Simulation summary

a free-standing (001) film of 6 cation layers cut from antipolar orthorhombic (Pbca) HfO2, indexed on a 10.0 × 5.2 × 5.0 Å cell, bare / r²SCAN+rVV10 (remark: not checked against measurements) / vertical distance from cation layer 1 to cation layer 2, counted from the surface and averaged over the upper and lower faces 2.273 Å / vertical distance from cation layer 2 to cation layer 3, counted from the surface and averaged over the upper and lower faces 2.570 Å / vertical distance from cation layer 3 to cation layer 4, counted from the surface and averaged over the upper and lower faces 2.517 Å
5-layer stack of MoS2 in AbA BcB CbC BcB AbA stacking, atomic planes listed from the bottom, A/B/C for anions and a/b/c for cations / rev-vdW-DF2 with spin-orbit coupling (remark: not checked against measurements) / valence band maximum at the Γ point with respect to the top-surface vacuum level -5.484 eV / share of the VBM partial charge density in layer 1 from the bottom 5 % / share of the VBM partial charge density in layer 2 from the bottom 26 % / share of the VBM partial charge density in layer 3 from the bottom 37 % / share of the VBM partial charge density in layer 4 from the bottom 26 % / share of the VBM partial charge density in layer 5 from the bottom 5 %
reaction hfac* → CHC(CF3)O* + CF3CO* on Ru(0001), hfac: hexafluoroacetylacetonate / r²SCAN+rVV10//rev-vdW-DF2 (remark: the same calculation in rev-vdW-DF2 missed its lab check) / activation energy from the adsorbed reactant 0.82 eV
aqueous cleavage of the Ti-N bond of Ti(NH2)3-NHTi(NH2)3 (a cluster model of a nitrogen-rich nitride of Ti) by HF, 3 added explicit waters, c(etchant) = 1 mol/L, via initial addition of the new group to the metal / r²SCAN-D4/SMD//B3LYP-D4 (remark: this method missed its lab check; includes the metal's uptake of water; the metal may hold too few waters; forms with a further bridge, which can be much lower, were left out) / free energy of the pre-reaction complex with respect to the isolated reactants at 25 °C -376.1 kJ/mol / first transition-state free energy referenced to the reactants at infinite separation (titanium–fluorine bond formation, 25 °C) -374.4 kJ/mol / G(intermediate) − G(separated reactants) at 25 °C (bond intact, new non-aqua ligand on the metal) -410.8 kJ/mol / Gibbs free energy of TS2 (Ti–N bond cleavage) relative to the separated reactants at 25 °C -390.7 kJ/mol / free energy of the product complex with respect to the isolated reactants at 25 °C -409.0 kJ/mol
a vacancy of Se beside a vacancy of Se in the same plane in free-standing monolayer 1T-HfSe2 / r²SCAN+rVV10 (remark: a shallow level, mostly set by the cell's size; depends on the cell's size; such values missed their lab check) / donor level (+/0) above E_v 0.76 eV / donor level (+/0) below E_c 0.20 eV / CTL (+1/0) w.r.t. vacuum -5.14 eV
beta-Si3N4 (space group P63/m), Hg on Si's site, net spin 1 μB at charge -3 and 0 μB at charge -4 / DFT-r2SCAN (remark: it has rearranged away from the named sites; one charge is never the lowest (negative U); an unsure charge correction; this method missed its lab check) / transition level (3-/4-) above E_v 4.13 eV / transition level (3-/4-) below E_c 0.86 eV
wurtzite GaN with 25% Ca and 25% Zr on the cation sublattice, fully relaxed, single Ga24Ca12Zr12N48 SQS, single domain / DFT (LDA) (remark: the same calculation in r2SCAN+rVV10 missed its lab check) / piezoelectric coefficient d33 51.0 pm/V / piezoelectric coefficient d31 -18.1 pm/V / piezoelectric coefficient d15 -4.6 pm/V / clamped-film piezoelectric coefficient d33,f along c 20.04 pm/V
the reaction CH2CHCHC* → CHCHCHC* + H* on Ir(111) / harmonic transition-state theory on optB88-vdW//rev-vdW-DF2 (remark: the same calculation in rev-vdW-DF2 missed its lab check on barriers) / log10(k_f/s⁻¹) at 200 °C 7.6 / log10(k_f/s⁻¹) at 300 °C 8.5 / log10(k_f/s⁻¹) at 400 °C 9.2 / 300 °C reverse rate constant per site at unit coverages, log10(k/s⁻¹) 7.9
gaseous MoO(acac)2⁺, doublet, cation of: bis(acetylacetonato)oxomolybdenum / ωB97X-D3(BJ) / Hirshfeld charge q(Mo) 0.95 e / Hirshfeld net atomic charge of the lone O substituent at the central Mo -0.26 e / Hirshfeld charge on each acetylacetonato ligand 0.15 e / net Hirshfeld spin population at the Mo site 0.85 / Hirshfeld spin population of the monatomic O ligand on the central Mo -0.04 / Hirshfeld spin population on each acetylacetonato ligand 0.09
gas-phase reaction AsH2(NHMe) → AsH2 + NHMe / PBE0-D3(BJ) (remark: not checked against measurements) / bond strength as the dissociation enthalpy at T = 298 K 240.4 kJ/mol / entropy change of the reaction at 298 K and 1 bar 166 J/(mol K)
melt-quenched amorphous InGaZnO4 (quench rate 270 K/ps), Ga atom (bonded to 5 O; 3.75 Å from the defect) at an O vacancy (charge +2; the missing O was bonded to 1 In, 1 Ga and 2 Zn; nearest metals In at 2.4 Å, Zn at 2.4 Å, Ga at 2.6 Å, Zn at 3.0 Å and Zn at 3.2 Å) / DFT-r2SCAN (remark: not checked against measurements; a learned potential made the glass; without the cell's charged background, about 0.2 eV higher per unit of positive charge; with the core hole its sign may differ) / initial-state chemical shift of the Ga 1s binding energy from its mean in the defect-free film 0.00 eV / change in the atom's initial-state Ga 1s binding energy on introducing the defect -0.06 eV
hexafluorobutadiene adsorbed on hydroxylated anatase TiO2(001), with 4.7 terminal OH per nm², coverage 0.78 per nm², intact / r²SCAN+rVV10 (remark: not checked against measurements; the real surface's reconstruction is left out) / adsorption energy E_ads (negative = exothermic) -0.58 eV
Mg-substituted polar orthorhombic Hf0.5Zr0.5O2 with Mg on 6.25% of cation sites and 3.12% of the O sites vacant to compensate it, zero stress, single Hf15Zr15Mg2O62 SQS, single domain, axis 1 ∥ long axis, axis 3 ∥ P (fluorite reference) / DFT-r2SCAN (remark: not checked against measurements) / piezoelectric constant e33 -0.70 C/m² / piezoelectric constant e31 -0.96 C/m² / piezoelectric constant e32 -1.15 C/m² / piezoelectric constant e15 -0.06 C/m² / piezoelectric constant e24 0.68 C/m²
α-aluminum(III) oxide (space group R-3c, no. 167), hydrogen-nitrogen pair (H_i–N_O), charge -1, spin 1/2, about C1 symmetry, nucleus: Al with 6 O at 1.88 to 1.97 Å and 1 H at 1.93 Å, 1.93 Å from the atom with the most spin / DFT-HSE06 (remark: this charge is never the stable one; the isotropic part lacks core polarization) / smallest-magnitude principal value of the ²⁷Al hyperfine tensor -19.5 MHz / intermediate-magnitude principal value of the ²⁷Al hyperfine tensor -29.5 MHz / largest-magnitude principal component of A(²⁷Al) -29.5 MHz
amorphous 4:1:1 indium-gallium-zinc oxide, O atom (bonded to 2 In and 2 Ga at 1.86 to 2.33 Å), quenched, defect-free, sample ID 1 / DFT-r2SCAN (remark: such values missed their lab check; a learned potential made the glass) / oxygen-17 quadrupolar coupling C_Q -2.34 MHz / asymmetry η_Q of the quadrupole coupling tensor 0.66
beta-Ga2O3 (space group C2/m), interstitial Ni / r²SCAN with HSE06 band edges (remark: a lower state may be missing; less sure for a partly filled d or f shell; the host's gap may be too narrow) / double donor level (2+/+) above E_v 2.49 eV / double donor level (2+/+) below E_c 1.71 eV / donor level (+/0) above E_v 3.51 eV / donor level (+/0) below E_c 0.68 eV
Mn at the Σ3 (112)[1-10] symmetric tilt grain boundary in bcc Mo, one solute atom per 0.73 nm² / DFT-PBEsol (remark: only its sign in r2SCAN was checked against measurements) / ΔW_sep per solute atom (Rice-Wang), solute at the most stable site of either fracture surface, negative for embrittlement -0.24 eV
disilicon dinitride oxide (space group Cmc21, no. 36), silicon-site vacancy (V_Si), charge +1, spin 1/2, about C1 symmetry, nucleus: Si with 1 O at 1.62 Å and 3 N at 1.72 to 1.73 Å, 3.42 Å from the atom with the most spin / PBEsol on HSE06 geometries (remark: the state is in doubt; the isotropic part lacks core polarization) / isotropic ²⁹Si hyperfine parameter A_iso 8.52 MHz / silicon-29 dipolar hyperfine coupling constant (A∥ − A_iso)/2 -0.28 MHz
gas-phase reaction SiMe3(NEtMe) → SiMe3(NHMe) + C2H4 / PBE0-D3(BJ) (remark: not checked against measurements) / enthalpy change of the reaction at 298 K 89.0 kJ/mol / entropy change of the reaction at 298 K and 1 bar 172 J/(mol K)
cation–anion codoped Pca2₁ ZrO2 (Nb on 12.5% of cation sites, N on 6.25% of anion sites), no applied stress, one SQS realization with cell contents Zr28Nb4O60N4 / HSE06 on r²SCAN+rVV10 geometries (remark: not checked against measurements) / computed energy gap (counting any defect levels) 3.91 eV
uncovered (110) face of tungsten, C atom (in C8H10O2Ru; bonded to O and Ru, and to 3 W of the surface; C-O 1.31 Å, C-Ru 2.03 Å, C-surface W 2.19 to 2.33 Å) of reacted tricarbonyl(2,3-dimethylbutadiene)ruthenium (split into C8H10O2Ru (on W) and CO (on W)), areal coverage of 0.88 per square nanometer / r²SCAN on r²SCAN+rVV10 geometries (remark: other products may be lower) / Bader atomic charge q(C) in the electronic ground state 0.03 e / final-state partial charge on C from Bader analysis, including the charge of the core hole -0.57 e / Bader electrons gained by the adsorbate upon core-hole creation (overestimates the charge transfer) 1.05
the (113) twin boundary in MnP-type NiSi / DFT-PBEsol (remark: not checked against measurements) / E_GB 0.996 J/m^2
the reaction Ru(Me-amd)(CO)2* → Ru(Me-amd)(CO)* + CO* on Al-terminated RuAl(100), Me-amd: N,N'-dimethylacetamidinate / optB88-vdW//rev-vdW-DF2 (remark: this method puts whole depositions too far uphill) / surface reaction energy ΔE, each adsorbate in its own cell 0.57 eV
vapor-phase ligand metathesis of SiHCl3 with SiH3N(CH3)2 giving SiCl3N(CH3)2 and SiH4 / transition-state theory with Eckart tunneling on CCSD(T)//ωB97X-D3(BJ) (remark: not checked against measurements; part of the path wasn't followed, so the barrier may be higher) / common logarithm of the high-pressure limiting rate coefficient in cm³ molecule⁻¹ s⁻¹ at 100 °C -28.2 / common logarithm of the high-pressure limiting rate coefficient in cm³ molecule⁻¹ s⁻¹ at 200 °C -25.6 / common logarithm of the high-pressure limiting rate coefficient in cm³ molecule⁻¹ s⁻¹ at 300 °C -23.9 / common logarithm of the high-pressure limiting rate coefficient in cm³ molecule⁻¹ s⁻¹ at 400 °C -22.7
formation of Mo(NH)* and HI* from Mo(HI)(NH)* on the Mo/N-terminated (001) facet of β-phase Mo2N / harmonic transition-state theory on RPBE//rev-vdW-DF2 / log10(k_f/s⁻¹) at 200 °C 9.7 / log10(k_f/s⁻¹) at 300 °C 10.3 / log10(k_f/s⁻¹) at 400 °C 10.7
gaseous Rh(C5Me5), name: (pentamethylcyclopentadienyl)rhodium / ωB97M-V//ωB97X-D3(BJ) (remark: not checked against measurements) / vertical ionization energy 5.75 eV / adiabatic ionization energy 5.59 eV / electron affinity at the fixed neutral geometry 0.42 eV / electron affinity (adiabatic) 0.49 eV / anion VDE 0.48 eV
low quartz (silicon(IV) oxide), hydrogen-magnesium pair (H_i–Mg_Si), total magnetic moment 0 μB for q = +1 and 1 μB for q = 0, metastable configuration at q = +1 / DD-r²SCAN (remark: it has rearranged away from the named sites) / donor level (+/0) above E_v 2.77 eV / donor level (+/0) below E_c 7.81 eV
CH3CHCH2 adsorbed on Hf/N-terminated HfN(100) / detailed balance with unit sticking on rev-vdW-DF2 (remark: this method missed its lab check on binding energies; the program warned about an electronic state) / log10 k_des(200 °C) in s⁻¹ 7.3 / log10 k_des(300 °C) in s⁻¹ 9.0 / log10 k_des(400 °C) in s⁻¹ 10.2
a-HfO2 between two Ti3AlC(001) contacts, mean line of the regular Al atoms inside the electrode in a stack / PBEsol on r²SCAN geometries (remark: one small model of the interface; the frozen core made Al's shifts 12% off in test molecules) / std. dev. over atoms of the initial-state Al 2p BE shift 0.05 eV
the gas-phase dissociation TaOBr → TaO + Br / PBE0-D3(BJ)//ωB97X-D3(BJ) (remark: not checked against measurements; a ground state's spin is unsure) / bond dissociation energy at 0 K 3.91 eV
cleavage of the Si-N bond in Si(NH2)2F-NHSiH3 (a Si3N4 model cluster) by aqueous F⁻, 2 additional explicit water molecules, 1 M etchant, associative mechanism / DLPNO-CCSD(T)/CBS//B3LYP-D4 plus ωB97M-V/SMD solvation (remark: this method missed its lab check; the change with temperature is unreliable; ωB97M-V's Si-N barriers are far below those from measured etch rates) / common logarithm of the transition-state theory (TST) rate per bond per second in 1 molar etchant at 80 °C -0.3
amorphous In-Zn oxide (In:Zn = 1:3), O atom (bonded to 3 In and 1 Zn; 2.71 Å from the defect) at interstitial H (charge -1; as H on metal; nearest metals Zn at 1.6 Å, Zn at 1.7 Å, In at 2.7 Å, Zn at 2.7 Å and In at 2.8 Å) / DFT-r2SCAN (remark: not checked against measurements; a learned potential made the glass; usually not the lowest form at this charge; without the cell's charged background, about 0.2 eV higher per unit of positive charge; with the core hole its sign may differ) / initial-state chemical shift of the O 1s binding energy from its mean in the defect-free film 0.13 eV / change in the atom's initial-state O 1s binding energy on introducing the defect 0.11 eV